First-principles data

ScIn2AlN4 (R-3m) was studied in PBEsol on HSE06 bands with spin–orbit coupling, where its spherically averaged electron mobility μ_n (300 K) equals 271.6 cm²/Vs, its in-plane (basal) electron mobility at 300 K equals 261.4 cm²/Vs and its c-axis component of the electron mobility tensor at 300 K equals 292.0 cm²/Vs. Within DFT-r2SCAN, Be3ZnSe4 (Amm2, No. 38) is found to have a V/N of 18.6 Å³/atom.